According to r2SCAN, CsRbV2N4 (F-43m) has a maximum zone-centre phonon frequency ω_max of the modelled cell of 1061 cm⁻¹ and a RbVN2–CsVN2 mixing energy (I-42d endmembers as reference) of -0.108 meV per atom.

According to LDA, K3HCl2 (P-3m1, #164) has a volume per atom of 25.6 Å^3/atom.

At the HSE06+BSE level, germanium tetrafluoride (I-43m, #217) shows a binding energy E_bind of the lowest momentum-direct exciton of 3.960 eV, an excitation energy of the lowest-lying bright excitonic state of 5.190 eV and a refractive index at 589 nm including excitonic effects of 1.404.

According to LDA, ordered WS0.25Se1.75 (P3m1, #156) (remark: doubtful: it includes the strain energy of another functional's geometry) has an enthalpy of formation of -0.34 eV/atom.

At the SevenNet-l3i5 (machine-learned potential) level, CsAgAlF6 (C2, #5) (in the RbAgAlF6 lattice) (remark: doubtful; without LO-TO splitting) shows a highest phonon wavenumber at q = 0 (without LO–TO splitting) of 531 cm⁻¹.

According to HSE06, Ba2CrSbO6 (Fm-3m) (+1.5% biaxial strain in the (111) plane, other dimensions held) has a calculated band-gap energy of 2.61 eV.

At the r2SCAN level, TaNbAsN (Pmm2, #25) shows a calculated band-gap energy of 0.00 eV.

According to HSE12s, rutile ruthenium dioxide (remark: without LO-TO splitting) has a highest phonon wavenumber at q = 0 (without LO–TO splitting) of 754 cm⁻¹. In the lab, it shows a highest zone-centre phonon of 716 cm⁻¹ (rutile, single crystal, B2g, highest of Raman-active modes only, Raman scattering).